Q: What does PBEsol on HSE06 geometries give for the arsenic-manganese pair (As_N–Mn_Ga) in hexagonal gallium nitride (charge +2, spin 1, about C3v symmetry, nucleus: Ga with 4 N at 1.93 to 1.95 Å, 5.82 Å from the atom with the most spin, mean of 6 alike) (remark: the isotropic part lacks core polarization)?
A: The ⁶⁹Ga isotropic hyperfine coupling is 2.77 MHz and the ⁶⁹Ga anisotropic hyperfine parameter b (A∥ = a + 2b) is 0.34 MHz.

Q: What does PBEsol on HSE06 geometries give for the zinc-vacancy pair (Zn_Ga–Va_O) in β-gallium oxide [#12] (charge 0, spin 1/2, on the O site with 3 Ga at a mean 1.91 Å and the Ga site with 6 O at a mean 2.00 Å, about C1 symmetry, nucleus: Ga with 3 O at 1.84 to 1.88 Å, with the most spin) (remark: this charge is never the stable one; the isotropic part lacks core polarization)?
A: The ⁶⁹Ga isotropic hyperfine coupling is 2071 MHz and the ⁶⁹Ga anisotropic hyperfine parameter b (A∥ = a + 2b) is 60.7 MHz.